C5H8BrIN2OS (space group P-1) by HSE06+D3(BJ) -> computed Eg 3.56 eV
Rb2UBr6 (space group Fm-3m, no. 225) by v2-sregTM -> magnetization M 0.22 μB/atom